First-principles data

C4H12CuN2O6 (C2/c); rVV10; magnetization M: 0.04 μ_B/atom